DFT results

compound; space group; case; theory; result
(001) platinum monobismuthide surface; Pmma; -; optB86b-vdW; E_surf 0.58 J/m^2
K₂NiAs₂; Cmcm; -; r2SCAN; magnetic moment 0.00 μB/atom
lithium gallium selenide; I4̄2d; -; r²SCAN+rVV10; magnetic moment 0.00 μB/atom
PtSnI6; R-3; (2-1-13) surface; r²SCAN+rVV10; E_surf 0.30 J/m^2
(001) Na₆LiAl₃Ge₂O₁₂ surface; Pc; -; r2SCAN; E_surf 1.18 J/m^2
Na₃AuRu₄O₁₂; R3; -; r2SCAN; E_f -1.18 eV/atom
SrNb₆O₁₆; Amm2; -; HSE06; calculated minimum direct band gap 3.79 eV
Ba₁₄AcBi₆In₆TaO₄₂; R3̄; -; r²SCANh; crystallographic density D_x 7.69 g/cm^3